crystal	space group	case	theory	remark	result
TaN	No. 189	Cr diffusion via vacancies, substitutional on the Ta site, paired with a Ta vacancy, chemical potentials limited by the elemental phases or spontaneous vacancy formation, competing compounds neglected	PBEsol on r2SCAN geometries	the same calculation in r2SCAN missed its lab check; may not be converged with the cell's size; diffusion in real samples may be far faster	activation energy of diffusion with equilibrium vacancies, Ta-rich 7.43 eV; activation energy of diffusion with equilibrium vacancies, N-rich 4.75 eV
Si–Si bond cleavage in the silicon cluster model Si(SiH3)F2-SiH3 by aqueous HO2⁻ with the O–O bond left intact	-	3 added explicit waters, c(etchant) = 1 mol/L, along the associative path	ωB97M-V/SMD//B3LYP-D4	this method missed its lab check; the change with temperature is unreliable; another of the molecules may react from a side branch more easily	Gibbs free energy of activation ΔG‡ at 80 °C for the greatest climb from the reactants or any previously reached minimum 61.0 kJ mol⁻¹; log10 of the per-bond transition state theory rate in s⁻¹ at 80 °C in 1 M etchant 3.8